an O vacancy near the interface of Hf0.5Zr0.5O2/SiO2 on Si(001) (4.6 Å into the amorphous Hf0.5Zr0.5O2 from interface 2, the first interface of SiO2 with Hf0.5Zr0.5O2, at a site bonded to 2 Hf + 1 Zr) was studied in TASK (remark: one site in one model; a nearby site is lower; a lower state of another sort isn't counted; not converged with the cell's size; a lower structure may be missing; the same calculation in HSE06 missed its lab check), where its U_eff (q = +1) equals -0.09 eV.
Al on Zr's site next to Cl on O's site in monoclinic ZrO2 (P21/c) (charge -1, spin 1/2, on the O site with 3 Zr at a mean 2.09 Å, about C1 symmetry, nucleus: Zr with 6 O at 2.11 to 2.29 Å and 1 Cl at 2.52 Å, with the most spin) was studied in PBEsol on HSE06 geometries (remark: not checked against measurements), where its quadrupolar coupling constant of ⁹¹Zr equals -19.6 MHz.